| Crystal | Symmetry | Case | Method | Remark | Result | observed |
|---|---|---|---|---|---|---|
| O3-NaCoO2 | R-3m | +2% uniaxial strain along [1-100] | WC | - | atomic volume 9.5 Å^3/atom | - |
| PdSi | Pm-3m | - | GGA-PBEsol | - | ρ$_{calc}$ 8.099 g/cm³; mean NN distance 2.617 Å; lattice parameter a 3.021 Å; average of the 8 shortest interatomic distances from the Pd site 2.617 Å | PdSi (Pnma): density = 7.69 g/cm³ |
| AsPZn$_{3}$ | Cmme | - | GGA-PBEsol | - | ΔE$_{f}$ 0.04 eV per atom | - |
| TaNbC2 | P-6 | +3% biaxial strain in the (0001) plane | LDA | - | lattice parameter a 5.386 Å; c 5.821 Å; ρ$_{calc}$ 10.15 g/cm³; mean NN distance 2.155 Å; shortest Nb–X distance (X in the first shell) 2.192 Å; maximum first-shell bond length around niobium 2.216 Å | - |
| HfTi2N3 | Immm | -2.4% uniaxial strain along [100] | GGA-PBE | - | lattice parameter a 3.014 Å; lattice parameter b 4.374 Å; c 9.337 Å; ρ$_{calc}$ 8.534 g/cm³; mean NN distance 2.136 Å; shortest Ti–X distance (X in the first shell) 2.110 Å | - |
| PbSn | R-3m | +1.5% biaxial strain in the (10-10) plane | LDA | doubtful | strain energy per atom -0.176 meV/atom | - |
| BO$_{3}$PSr$_{3}$ | P6$_{3}$/mmc | on the lattice of Ba3BPO3 | GGA-PBEsol | - | G$_{VRH}$ 24.46 GPa; Young's modulus (Voigt–Reuss–Hill average) 58.16 GPa; elastic stiffness coefficient c$_{11}$ 75.88 GPa; elastic stiffness coefficient c$_{12}$ 24.42 GPa; elastic stiffness coefficient c$_{13}$ 10.21 GPa | - |
| BaHfZn$_{2}$ | P4/mmm | - | GGA-PBEsol | - | frequency of the lowest Γ-point optical mode (negative values denote imaginary frequencies) 64.68 cm-1 | - |